Calculated properties

According to r²SCAN, AgBiF₄ (space group #109) has a lowest zone-centre optic mode frequency (negative when imaginary) of -53.16 1/cm.

According to GGA-PBEsol, TiTa₈ (space group #139) has a lowest zone-centre optic mode frequency (negative when imaginary) of 71.55 1/cm.

According to GGA-PBEsol, MgLa₂Y (space group #119) has a lowest zone-centre optic mode frequency (negative when imaginary) of 46.58 1/cm.

According to GGA-PBEsol, Mg₄Pd₅Au (space group #123) has a lowest zone-centre optic mode frequency (negative when imaginary) of 53.80 1/cm.

According to GGA-PBEsol, BaRuRhP2 (space group I-4m2) has a lowest zone-centre optic mode frequency (negative when imaginary) of 79.86 1/cm.

At the GGA-PBEsol level, CaVB₄ (space group #191) shows a lowest zone-centre optic mode frequency (negative when imaginary) of 225.8 1/cm.

According to GGA-PBEsol, Fe₃Ni₅ (space group #160) has a lowest zone-centre optic mode frequency (negative when imaginary) of 31.90 1/cm.

At the GGA-PBEsol level, Cd2Zn3S4Se (space group Imm2) shows a lowest zone-centre optic mode frequency (negative when imaginary) of 42.36 1/cm.

At the MACE-MPA-0 (machine-learned potential) level, RbO4Br (space group Pnma) shows a lowest zone-centre optic mode frequency (negative when imaginary) of -35.71 1/cm.

According to GGA-PBEsol, BeZnS2 (space group Pmc21) has a lowest zone-centre optic mode frequency (negative when imaginary) of 79.48 1/cm.

According to GGA-PBEsol, Sr₂AgGe₂ (space group #12) has a lowest zone-centre optic mode frequency (negative when imaginary) of 34.05 1/cm.

According to GGA-PBEsol, W3Cr2 (space group P4/mmm) has a lowest zone-centre optic mode frequency (negative when imaginary) of 56.13 1/cm.